Calculated properties

Formula; Symmetry; Functional; V/N [Å^3/atom]
monoclinic HfZrO4; P2_1; MACE-MPA-0 (machine-learned potential); 11.5